BeTa4Si3As4 (P-42m) by r²SCAN -> magnetic moment 0.0 μB per atom
thallium(I) metaborate (P41) by r²SCAN -> crystallographic density Dx 6.35 g/cm3, E_compound − E_competing phases -7 meV per atom, cohesive energy (E_coh) 5.46 eV atom⁻¹
Ba2BiTaO6 (C2/m), (101) surface by r²SCAN -> E_surf 0.7 J m⁻²
MgCu2I4 (I-42m) by r2SCAN+rVV10 -> bulk modulus B 25 GPa
Tl2LuCa (P4/mmm) by r²SCAN -> magnetic moment 0.0 μB per atom
Hf4Sc8Cs3O8N8 (R32) by r2SCAN+rVV10 -> magnetic moment 0.0 μB per atom
SnMgLi2S4 (Pc) by r2SCAN+rVV10 -> volume 22 A^3/atom
(40-3) InAu3AgPd5 surface (C2/m) by r²SCAN -> work function φ 5.0 eV
SrAgAsO4 (Cmcm), (010) surface by r²SCAN -> E_surf 0.6 J m⁻²
Ga2Pt2Mg3Na (P3m1) by GGA-PBEsol -> ΔHf -0.5 eV atom⁻¹
Dy3SrSi4 (Pmn21) by r2SCAN+rVV10 (remark: 4f moments left out) -> magnetic moment 0.0 μB per atom
HfTaSi (I4/mmm) by r2SCAN, harmonic -> r2SCAN frequency of the lowest optical mode at Γ (negative values denote imaginary frequencies) 104 cm-1, highest zone-centre mode frequency from r²SCAN, neglecting LO–TO splitting 363 cm-1, DFT (r2SCAN) frequency of the lowest-lying period-doubling lattice mode (imaginary taken as negative) 16 cm-1, largest-magnitude imaginary frequency in the r2SCAN phonon spectrum (shown as negative, 0 if none) 0 cm-1, highest frequency in the r²SCAN phonon dispersion 370 cm-1, average phonon frequency ⟨ω⟩ calculated with r2SCAN 202 cm-1
HfGe (P63/mmc) by r²SCAN -> volume 20 A^3/atom
Sc27Y3Gd2O48 (R-3) by r²SCAN -> volume 12 A^3/atom
VCr2C2H (P-3m1) by GGA-PBEsol -> bulk modulus B 294 GPa
Hg2CuBS4 (I-4) by r²SCAN -> volume 19 A^3/atom
TiGeO3 (R-3) by r2SCAN+U -> volume 15 A^3/atom
(001) D8m pentavanadium trisilicide surface by r²SCAN -> E_surf 2.5 J m⁻²
Cs2GeSb2 (C2/c) by HSE -> theoretical direct band gap 1.27 eV, theoretical band gap including spin-orbit coupling 1.09 eV
Mo3Ir2O12 (R-3c) by HSE -> theoretical electronic band gap 2.8 eV
PaNiRhGa2 (P4/nmm) by r²SCAN -> volume 17 A^3/atom
KZnN2H4F (C2/c) by HSE -> ΔHf -0.8 eV atom⁻¹
GaRu2Tm2DyGe2 (Cmcm) by r²SCAN -> bulk modulus B 107 GPa
Ga2YSr2S6F (P-421m) by an estimate of Ce³⁺'s light (r2SCAN+U ΔSCF and a learned potential's force constants, scaled to measurement) (remark: in a strongly distorted host) -> estimated Ce³⁺ 5d→4f emission energy 2.54 eV